Computed values

WC run on CrB-type ScSi, +3% equibiaxial strain in (100), other strain components zero finished: density of states within about 0.2 eV of the Fermi energy = 0.576 states/eV per atom, mean carrier speed at the Fermi energy = 4.010 10⁵ m/s, energy relative to the unstrained structure = 24.86 meV/atom, mean in-plane normal stress in the tension-positive convention = 6.868 GPa
GGA-PBEsol run on Pd2YCaAs2 (space group P-3m1) finished: density of states within about 0.2 eV of the Fermi energy = 0.369 states/eV per atom
mTASK run on corundum-type V2O3 (space group R-3c) finished: density of states within about 0.2 eV of the Fermi energy = 0.247 states/eV per atom, spin polarization near EF = 100 %, maximum site-projected spin moment = 2.079 Bohr magnetons [experimental value: ordered moment = 1.2 μB (for V)]
HSE run on Cu4AuTb (space group F-43m), at the lattice parameters of UAuCu4 finished: density of states within about 0.2 eV of the Fermi energy = 0.709 states/eV per atom, spin polarization near EF = -62.70 %
r²SCAN+D3(BJ) run on Ta2HfS2Se4 (space group P3m1), (0001)-plane biaxial strain: +3% finished: density of states within about 0.2 eV of the Fermi energy = 0.611 states/eV per atom, energy relative to the unstrained structure = 25.94 meV/atom, mean in-plane normal stress in the tension-positive convention = 5.875 GPa
HSE run on Co2Se3 (space group R-3) finished: density of states within about 0.2 eV of the Fermi energy = 0.169 states/eV per atom, spin polarization near EF = 34.18 %, maximum site-projected spin moment = 2.108 Bohr magnetons
GGA-PBEsol run on Al2Ga2Lu (space group I4/mmm) finished: density of states within about 0.2 eV of the Fermi energy = 0.375 states/eV per atom
r²SCAN+rVV10 run on NiPtBi3 (space group P21/m), +1.5% uniaxial strain along [001] finished: density of states within about 0.2 eV of the Fermi energy = 0.463 states/eV per atom
GGA-PBEsol run on NiIrFe4Si2 (space group P-4m2) finished: density of states within about 0.2 eV of the Fermi energy = 0.798 states/eV per atom, spin polarization near EF = -39.51 %, maximum site-projected spin moment = 2.608 Bohr magnetons, E_MAE (easy axis > 0) = 0.072 meV/atom, Ku = 1.019 MJ/m³, orbital moment of the most magnetic element = 0.039 Bohr magnetons
HSEsol run on Sn2Ir (space group Fm-3m), (001)-plane biaxial strain: +0.8% finished: density of states within about 0.2 eV of the Fermi energy = 0.358 states/eV per atom, mean carrier speed at the Fermi energy = 8.746 10⁵ m/s
TPSS run on MnNb5 (space group P4/mmm) finished: density of states within about 0.2 eV of the Fermi energy = 0.958 states/eV per atom
GGA-PBEsol run on GaTaY (space group P4/nmm) finished: density of states within about 0.2 eV of the Fermi energy = 0.755 states/eV per atom, Voigt–Reuss–Hill shear modulus = 41.51 GPa, modulus of elasticity (Hill average) = 108.7 GPa, C11 = 136.9 GPa, C12 = 115.3 GPa, C13 = 51.91 GPa
rSCAN run on VO2 (space group Fm-3m) finished: density of states within about 0.2 eV of the Fermi energy = 0.635 states/eV per atom, mean carrier speed at the Fermi energy = 1.474 10⁵ m/s, spin polarization near EF = 100 %, maximum site-projected spin moment = 1.146 Bohr magnetons
PBEsol+U run on Mg4Eu3Sr (space group P4/mmm) finished: density of states within about 0.2 eV of the Fermi energy = 0.806 states/eV per atom, spin polarization near EF = 7.05 %, maximum site-projected spin moment = 6.786 Bohr magnetons
r²SCAN run on Hf2B3C (space group Imm2), -1% uniaxial strain along [010] finished: density of states within about 0.2 eV of the Fermi energy = 0.275 states/eV per atom, energy relative to the unstrained structure = 0.936 meV/atom, uniaxial stress σ (positive in tension) = -2.942 GPa
TM run on Ni3Pt4Cr (space group I4/mmm), -1.2% strain applied along the [001] axis finished: density of states within about 0.2 eV of the Fermi energy = 1.139 states/eV per atom, spin polarization near EF = -15.01 %, maximum site-projected spin moment = 2.297 Bohr magnetons
LDA run on OsCdBr6 (space group R-3) finished: density of states within about 0.2 eV of the Fermi energy = 0.891 states/eV per atom
WC run on InH3 (space group R-3c), at 10 GPa finished: density of states within about 0.2 eV of the Fermi energy = 0.053 states/eV per atom
LDA run on Zr7Te (space group Fm-3m) finished: density of states within about 0.2 eV of the Fermi energy = 1.170 states/eV per atom
optB88-vdW run on Cu2PtPdO4 (space group P2/m), -3% strain applied along the [001] axis finished: density of states within about 0.2 eV of the Fermi energy = 0.647 states/eV per atom
HSE run on Ni2S2ClI (space group Pmm2) finished: density of states within about 0.2 eV of the Fermi energy = 0.163 states/eV per atom
rSCAN run on NiWP (space group P-62m), -2.4% strain applied along the [0001] axis finished: density of states within about 0.2 eV of the Fermi energy = 0.669 states/eV per atom
BLYP run on CuNi2Zr2 (space group C2/c) finished: density of states within about 0.2 eV of the Fermi energy = 0.888 states/eV per atom
r²SCAN run on Al5Pt2Co (space group I4/mmm) finished: density of states within about 0.2 eV of the Fermi energy = 0.351 states/eV per atom